{"compound": "amorphous InGaZnO_x (In/Ga/Zn molar ratio 3/2/1)", "system": "Zn atom (bonded to 5 O; 3.02 Å from the defect) at an O vacancy holding one H (charge -1; as H on metal; the missing O was bonded to 1 In, 1 Ga and 2 Zn; nearest metals Ga at 1.8 Å, Zn at 1.8 Å, In at 2.4 Å, Zn at 2.4 Å and Ga at 2.6 Å)", "method": "HSE06 on r2SCAN geometries", "remark": "such values missed their lab check; a learned potential made the glass; it may ionize in a larger cell; metals trap two of the electrons, and in HSE06 such forms are almost never as stable as charge +1", "⁶⁷Zn quadrupolar coupling constant C_Q [MHz]": -8.9}